Computed values

| Formula | Symmetry | Case | Method | Remark | Result |
|---|---|---|---|---|---|
| Ag4Au5Sb | P3m1 | at 4 gigapascals | PBEsol | - | density of states within about 0.2 eV of the Fermi level 0.268 states/eV per atom |
| IrNiPtSi3 | Pmm2 | keeping the CoPtNiSi3 lattice | r2SCAN | - | density of states within about 0.2 eV of the Fermi level 0.447 states/eV per atom |
| CGaHfNb | P-6m2 | - | AM05 | - | density of states within about 0.2 eV of the Fermi level 0.295 states/eV per atom |
| CoGa5Lu | P4/mmm | - | OFR2 | - | density of states within about 0.2 eV of the Fermi level 0.274 states/eV per atom |
| Ba2MnO6S | P4/mmm | - | HSE06 | not the ground state | density of states within about 0.2 eV of the Fermi level 0.087 states/eV per atom; spin polarisation near the Fermi level 28.99 %; largest spin moment on one atom 3.592 μB |
| AgAu2Pb | Cmc2_1 | -1.5% equibiaxial strain in (100) | N12 | doubtful | density of states within about 0.2 eV of the Fermi level 0.380 states/eV per atom |
| CGe4Si | P3m1 | -1% equibiaxial strain in (0001) | GFN1-xTB (tight binding) | - | density of states within about 0.2 eV of the Fermi level 0.134 states/eV per atom; energy relative to the unstrained cell 1.733 meV/atom; mean in-plane stress, positive in tension -1.383 GPa |
| PdS2V | P-6m2 | - | LDA | - | density of states within about 0.2 eV of the Fermi level 0.512 states/eV per atom; mean Fermi velocity 3.301 10⁵ m/s |
| Ta3Sn | Pm-3n | at 6 GPa | HSE06 | - | density of states within about 0.2 eV of the Fermi level 0.727 states/eV per atom |
| ordered HfIrCoIn0.5Ga0.5 | P-4m2 | -1% equibiaxial strain in (001) | r2SCAN | - | density of states within about 0.2 eV of the Fermi level 0.602 states/eV per atom; energy relative to the unstrained cell 3.618 meV/atom; mean in-plane stress, positive in tension -3.646 GPa |
| Z phase (CrNTa) | - | - | LDA | - | density of states within about 0.2 eV of the Fermi level 0.363 states/eV per atom |
| Sr2IrInO6 | C2/m | - | MGGAC | - | density of states within about 0.2 eV of the Fermi level 0.199 states/eV per atom; spin polarisation near the Fermi level -99.16 %; largest spin moment on one atom 1.205 μB |